Computed values

We ran DFT (LDA) on Y6Zn2Al3In (I4mm) (remark: doubtful: it includes the strain energy of another functional's geometry) and found that its energy of mixing from Y3ZnAl2 and Y3ZnIn2 in the P4/mmm structure is 5.086 meV/atom.